{"formula": "Na2BaS2 (0001)", "sg": "P-3m1", "xc": "r2SCAN meta-GGA", "surface energy [J/m²]": 0.3}
{"formula": "ThB4", "sg": "P4/mbm", "xc": "r2SCAN meta-GGA", "shear modulus [GPa]": 187, "Young's modulus [GPa]": 431, "expt.": "Young's modulus = 148 GPa (ThB4 type)"}
{"formula": "MgCdZn2Se4", "sg": "I-42m", "xc": "r2SCAN+rVV10", "bulk modulus [GPa]": 59}
{"formula": "CaErSe2", "sg": "P4/mmm", "xc": "r2SCAN meta-GGA", "bulk modulus [GPa]": 72}
{"formula": "Cs2S", "sg": "P-3m1", "xc": "MPB, on r2SCAN with the gap of HSE06", "shortest wavelength at which a waveguide's dispersion is anomalous [nm]": 946}
{"formula": "BiGa2O4 (001)", "sg": "I41/amd", "xc": "r2SCAN meta-GGA", "ionization energy [eV]": 2.9}
{"formula": "AlP", "sg": "P42/mnm", "xc": "r2SCAN meta-GGA", "depth of absorption at 30.4 nm by TDDFT [nm]": 340.2, "depth of absorption at 58.4 nm by TDDFT [nm]": 56.2, "reflectance at 30.4 nm by TDDFT [%]": 0.15, "reflectance at 58.4 nm by TDDFT [%]": 4.6}
{"formula": "zinc-blende AlN", "case": "temperature: 300, grain: 20", "xc": "r2SCAN meta-GGA", "lattice thermal conductivity in its best direction at 300 K by the Boltzmann equation in r2SCAN [W/(m K)]": 312.82, "mean lattice thermal conductivity with one isotope of each element at 300 K by the Boltzmann equation in r2SCAN [W/(m K)]": 313.17, "share of the heat-carrying phonons' scattering that is by four-phonon collisions at 300 K by the Boltzmann equation in r2SCAN [%]": 2.0, "free path beyond which half of the heat is carried at 300 K by the Boltzmann equation in r2SCAN [nm]": 170.0, "lattice thermal conductivity along a at 300 K by the Boltzmann equation in r2SCAN [W/(m K)]": 312.82, "lattice thermal conductivity along b at 300 K by the Boltzmann equation in r2SCAN [W/(m K)]": 312.82, "expt.": "AlN (2H, P63mc): thermal conductivity = 2.85 W/(cm K)"}